When a randomly substituted solid solution of (SrₓCa₁₋ₓ)₂CuO₃ (x = 0.9) (space group Immm) is calculated with r2SCAN, the mean Sr–O NN distance is 2.59 angstrom and the mean Ca–O NN distance is 2.52 angstrom.